First-principles data

crystal & symmetry & system & functional & remark & result \\
\hline
ordered MnIn$_{0.2}$Al$_{0.8}$ & P4/mmm, #123 & - & MACE-MPA-0 (machine-learned potential) & - & elastic constant C44 100.1 GPa; Poisson's ratio (Hill average) 0.280; longitudinal speed of sound in a polycrystal 5.980 km/s; transverse speed of sound in a polycrystal 3.306 km/s; elastic Debye temperature 453.8 K \\
BaPb2Te3 & P-3m1 & - & PET-MAD-S 1.6 (machine-learned potential) & - & formation energy -1.04 eV per atom \\
Cu$_3$In$_4$Sn & P4mm, #99 & - & rSCAN & doubtful & density of states within about 0.2 eV of the Fermi level 0.328 states/eV per atom \\
WMo3S6Se2 & Imm2 & at 1 GPa & HSE & - & calculated band gap 1.16 eV \\
anatase-type ZrO$_2$ & - & - & r2SCAN+SOC & - & electron effective mass 0.64 electron masses \\
IBr$_3$ & P$\bar{1}$, #2 & at the lattice parameters of ICl$_3$ & r2SCANh & - & calculated smallest direct gap 1.942 eV \\
RuCo$_2$NiAl$_2$ & P3m1, #156 & at 5 GPa & LDA & - & density of states within about 0.2 eV of the Fermi level 1.050 states/eV per atom; spin polarisation near the Fermi level 7.56 %; largest spin moment on one atom 0.271 μB \\
ordered ZrSi$_{1.5}$Ge$_{0.5}$ & Amm2, #38 & - & BEEF-vdW & doubtful: it includes the strain energy of another functional's geometry & formation energy -0.59 eV per atom \\